DFT results

Compound  Space group  System  Theory  Remark  Computed smallest direct gap [eV]  expt.
In2GaAlP4  P-4m2  +1% biaxial strain in the (001) plane, other dimensions held  HSE06@PBE  -  1.928  -
orthorhombic RbCsSiBrI<sub>5</sub>  Imm2, no. 44  -  GLLB-SC  -  1.163  -
InGaAl2Sb4  P3m1  -3% biaxial strain in the (0001) plane  DFT (PBEsol)  doubtful: the gap is so narrow that the bands may be crossed or inverted  0.105  -
Al4SbAs3  P-43m  -  PBE0  -  2.097  -
TaNbO5  Pmc21  +1.2% biaxial strain in the (010) plane  HSE06@PBE  -  4.546  -
hexagonal Al<sub>2</sub>SeS  P-6m2, no. 187  -  GW (G0W0 from PBE)  -  3.277  -
antifluorite K<sub>2</sub>Te  -  -  GW (G0W0 from LDA)  -  3.590  -
orthorhombic Zr<sub>2</sub>PbBaO<sub>6</sub>  Amm2, no. 38  P = 6 GPa  SCAN  -  4.260  -
monoclinic LuScSi<sub>2</sub>O<sub>7</sub>  C2, no. 5  -  mBJ  -  6.109  -
orthorhombic GaB<sub>2</sub>P<sub>3</sub>  Cmc2<sub>1</sub>, no. 36  +1.2% (100) biaxial strain  DFT (PBE)  -  0.612  -
SnSi13  R3  on the lattice of GeSi13  HSE03  -  1.803  -
orthorhombic GeSi<sub>2</sub>N<sub>4</sub>  Imma, no. 74  -1.6% (001) biaxial strain  HSE06@PBE  -  3.228  -
rock-salt PbSe  -  -  DFT (PBE)  -  0.420  smallest direct gap 0.29 eV (rocksalt, 300 K, direct)
MgCo2O4  Pmmn  -3.6% biaxial strain in the (100) plane  r2SCANh  -  2.845  -
orthorhombic Si<sub>3</sub>GeSn<sub>2</sub>  Imm2, no. 44  -  HSE06 hybrid DFT  -  1.266  -
trigonal AlGa<sub>2</sub>Sb<sub>3</sub>  P3m1, no. 156  -  GLLB-SC  -  0.351  -